Computed values

Formula & Space group & Case & Method & Remark & Result \\
\hline
NbCo3Al2 & P4/mmm & at 10 GPa & r2SCAN & - & lowest ω$_{opt}$(Γ) (< 0 if imaginary) 148.4 cm⁻¹ \\
NaO3At & R3c & - & r2SCAN & - & formation energy per atom -1.01 eV atom⁻¹ \\
Ba$_3$Ti$_2$SnO$_9$ & P$\bar{3}$m1, No. 164 & - & LDA+U & doubtful & hole effective mass m$_h$* harmonically averaged over directions 1.094 mₑ \\
KGaSe$_2$ & I$\bar{4}$2d, No. 122 & - & HSE06 & - & electron effective mass m* 0.29 mₑ \\
ordered Mg$_{0.2}$Cd$_{0.4}$Hg$_{0.4}$O & P1, No. 1 & - & r²SCAN+rVV10 & doubtful: the cell and its end members may not have kept one structure & mixing energy relative to MgCd$_4$O$_5$ and MgHg$_4$O$_5$ in the I$\bar{4}$ structure -3.178 meV per atom \\
Mg$_2$Cd$_4$S$_3$Se$_3$ & P3m1, No. 156 & under 1.5 GPa & PBEsol & doubtful & mean high-frequency relative permittivity 5.950; directionally averaged long-wavelength refractive index 2.439 \\
RhNi$_2$Sn & P4/mmm, No. 123 & - & MACE-MPA-0 (machine-learned potential) & - & Hill-averaged shear modulus G$_H$ 76.77 GPa; modulus of elasticity (Hill average) 201.1 GPa; single-crystal elastic constant C11 252.1 GPa; single-crystal elastic constant C12 154.2 GPa; single-crystal elastic constant C13 134.1 GPa; single-crystal elastic constant C33 239.7 GPa \\
ordered YTaGe$_{0.5}$Si$_{0.5}$ & P4mm, No. 99 & - & PBEsol & - & lowest ω$_{opt}$(Γ) (< 0 if imaginary) 116.0 cm⁻¹; phonon-limited basal-plane resistivity at 300 K 61.53 μΩ·cm; c-axis resistivity due to electron-phonon scattering at 300 K 76.09 μΩ·cm; total EPC strength λ 0.467; electron mean free path at 300 K 2.852 nm \\